{"formula": "IrPS", "sg": "P2_13", "case": "S vacancy defect", "xc": "DD-RSH-CAM", "(−1/−2) charge transition level above the VBM [eV]": 2.40, "(−1/−2) charge transition level below the CBM [eV]": 0.12}
{"formula": "Ca2BiF", "sg": "P2_1/c", "case": "F on the Bi site", "xc": "r²SCAN+rVV10 with HSE06 band edges", "remark": "further charges may be stable", "ZPL energy for electron capture by the +2 charge state [eV]": 1.00, "lattice relaxation energy for electron capture by the +2 charge state [eV]": 0.38, "mean energy of the phonons coupled to electron capture by a center of charge +2 [meV]": 24, "Huang–Rhys factor S (lower bound, electron capture, q = +2)": 15.7, "classical barrier for electron capture by multiphonon emission at a center of charge +2 [eV]": 0.25, "photoluminescence peak energy for radiative recombination of a conduction-band electron with the defect in charge state +2 [eV]": 0.62}